Calculated properties

wurtzite Al0.75Sc0.25N doped with 16.7% Ga on the cation sites (stress-free, one quasi-random Al28Sc12Ga8N48 cell, uniform polarization reversal through the layered hexagonal structure) was studied in DFT-LDA, where its spontaneous polarization (half the charge switched along c) equals 119.9 μC/cm². Within GGA-PBEsol, wurtzite ZnO doped with 41.7% Mg on the cation sites (stress-free, one quasi-random Zn28Mg20O48 cell, uniform polarization reversal through the layered hexagonal structure) is found to have a spontaneous polarization (half the charge switched along c) of 81.6 μC/cm². wurtzite AlN doped with 16.7% B on the cation sites ((0001) film at -2% biaxial strain, one quasi-random Al40B8N48 cell, uniform polarization reversal through the layered hexagonal structure) was studied in r2SCAN+rVV10, where its spontaneous polarization (half the charge switched along c) equals 152.3 μC/cm², its mean travel of the anions relative to the cations equals 1.206 Å and its effective charge of an anion over its travel equals -2.93 e. wurtzite Al0.83Sc0.17N doped with 50% Ga on the cation sites (stress-free, one quasi-random Ga24Al16Sc8N48 cell, uniform polarization reversal through the layered hexagonal structure) was studied in r2SCAN+rVV10, where its spontaneous polarization (half the charge switched along c) equals 126.3 μC/cm², its mean travel of the anions relative to the cations equals 1.210 Å and its effective charge of an anion over its travel equals -2.98 e. Within GGA-PBEsol, wurtzite-phase GaN ((0001) film at -3% biaxial strain, uniform polarization reversal through the layered hexagonal structure) is found to have a spontaneous polarization (half the charge switched along c) of 146.5 μC/cm². Within GGA-PBEsol, wurtzite Al0.67Sc0.33N with Y on 8.33% of the cation sites ((0001) film at -2% biaxial strain, one quasi-random Al28Sc16Y4N48 cell, uniform polarization reversal through the layered hexagonal structure) is found to have a spontaneous polarization (half the charge switched along c) of 113.2 μC/cm². Within GGA-PBEsol, wurtzite AlN doped with 25% Sc on the cation sites ((0001) film at +1% biaxial strain, one quasi-random Al36Sc12N48 cell, uniform polarization reversal through the layered hexagonal structure) is found to have a spontaneous polarization (half the charge switched along c) of 108.8 μC/cm². wurtzite GaN with Sc on 33.3% of the cation sites ((0001) film at +3% biaxial strain, one quasi-random Ga32Sc16N48 cell, uniform polarization reversal through the layered hexagonal structure) was studied in GGA-PBEsol, where its spontaneous polarization (half the charge switched along c) equals 99.4 μC/cm². hexagonal wurtzite Ga0.75Sc0.25N with compensating cation and N vacancies at sublattice site fractions of 2.08% and 2.08% respectively (stress-free, one quasi-random Ga35Sc12N47 cell, uniform polarization reversal through the layered hexagonal structure) was studied in r2SCAN meta-GGA, where its spontaneous polarization (half the charge switched along c) equals 112.4 μC/cm². wurtzite Al0.67Sc0.33N with B on 8.33% of the cation sites (stress-free, one quasi-random Al28Sc16B4N48 cell, uniform polarization reversal through the layered hexagonal structure) was studied in DFT-LDA, where its spontaneous polarization (half the charge switched along c) equals 96.3 μC/cm². wurtzite GaN with B on 8.33% of the cation sites ((0001) film at -1% biaxial strain, one quasi-random Ga44B4N48 cell, uniform polarization reversal through the layered hexagonal structure) was studied in DFT-LDA, where its spontaneous polarization (half the charge switched along c) equals 144.9 μC/cm². wurtzite AlN with B on 20.8% of the cation sites (stress-free, one quasi-random Al38B10N48 cell, uniform polarization reversal through the layered hexagonal structure) was studied in r2SCAN meta-GGA, where its spontaneous polarization (half the charge switched along c) equals 145.5 μC/cm².